Formula & Space group & Case & Method & Remark & Result \\
\hline
tetragonal Ir$_{2}$Pt & I4/mmm, no. 139 & - & r2SCAN & - & basal-plane resistivity scaling figure of merit (ρ$_{0λ}$) 4.088 10⁻¹⁶ Ω m²; ρλ product along [001] 5.229 10⁻¹⁶ Ω m² \\
orthorhombic RuCoAl & Cmcm, no. 63 & -0.8% isotropic strain within the (001) plane & PBEsol+DMFT & - & maximum long-time d-shell magnetic moment in the paramagnetic phase 1.079 Bohr magnetons; largest instantaneous d-shell magnetic moment 1.698 Bohr magnetons; quasiparticle mass enhancement 2.460 \\
tetragonal VPd$_{2}$Pt & P4/mmm, no. 123 & -2.4% (100) biaxial strain, out-of-plane dimension fixed & r2SCAN & without LO-TO splitting & maximum zone-center phonon frequency (no LO-TO splitting) 240 1/cm \\
trigonal PbZn$_{3}$SSe$_{3}$ & P3m1, no. 156 & in the unit cell of CdZn$_{3}$SSe$_{3}$ & HSE06 & - & calculated minimum direct energy gap 2.138 eV \\
rhombohedral LiLuSi$_{2}$O$_{6}$ & R$\bar{3}$, no. 148 & - & r2SCAN+D3(BJ)-ATM & - & volume 10.2 Å³ per atom \\
MgMn3Se3Te & P3m1 & - & PBEsol+SOC & not the ground state & magnetic moment per atom 1.86 Bohr magnetons per atom \\
hexagonal HfMoP & P$\bar{6}$2m, no. 189 & - & PBEsol & - & electron-phonon resistivity at 300 K 43.8 μΩ-cm \\
rhombohedral YCd$_{2}$NbO$_{6}$ & R3, no. 146 & - & DD-r2SCANH & - & calculated minimum direct energy gap 4.918 eV \\